NbAlMo6 [P4/mmm, no. 123], +4.5% biaxial strain in the (001) plane by DFT-r2SCAN => cell volume per atom 16.5 Å³ per atom
Nb2SbO7F [Cmmm, no. 65], -3% biaxial strain in the (001) plane by DFT-HSE06 => theoretical minimum direct energy gap 4.139 eV, E(ε) − E(0) 46.72 meV/atom, direction-averaged in-plane stress σip (positive for tension) -22.24 GPa
Ti3TaTl2C2 [P3m1, no. 156], at 1.5 GPa by DFT-r2SCAN => cell volume per atom 15.2 Å³ per atom
CoCu4Al7 [Cmm2, no. 35] by EAM (force field) => cell volume per atom 15.3 Å³ per atom
ZrMnGe [I4/mmm] by SCAN (remark: doubtful) => cell volume per atom 16.4 Å³ per atom
C6H14Cl4CoSb2 [P2_1/c, no. 14] by SCAN+rVV10 => net magnetization 0.11 μ_B/atom
SrAg2GeS3Se [P2_1, no. 4] by PBEsol+D3 (remark: doubtful: it includes the strain energy of another functional's geometry) => total energy with respect to the P1-ordered phase 1.335 meV/atom
BaMgO2 [P4/nmm] by PBEsol+SOC => theoretical bandgap energy 2.67 eV